crystal & system & method & ionization energy [eV] \\
\hline
SnS2 & sheet, two layers, turned 180°, S over S & r²SCAN & 7.0 \\